Computed values

DFT (PBEsol) predicts that CuAg in P4/nmm, tetragonal has an atomic volume of 14 Å3/atom.
DFT (PBE) predicts that CuPt-ordered GaInSb2 has an atomic volume of 33 Å3/atom.
DFT (PBEsol) predicts that β-PtI2 has an atomic volume of 32 Å3/atom.
PBE+D3(BJ) predicts that W2MoS6 in Cm has an atomic volume of 17 Å3/atom.
PBE+D3(BJ) predicts that ReWMoTiS8 in Pmm2, orthorhombic has an atomic volume of 17 Å3/atom.
PET-OMAD-S+D3(BJ) (machine-learned potential) predicts that In6Ga6TeS2Se9 in P31m has an atomic volume of 25 Å3/atom.
SevenNet-0 (machine-learned potential) predicts that AlTaCSi in R3m (remark: doubtful: it relaxed to a cell whose proportions differ from the given one's by over 8%) has an atomic volume of 13 Å3/atom.
CHGNet 0.3.0 (machine-learned potential) gives AlCo in R-3m, rhombohedral an atomic volume of 12 Å3/atom.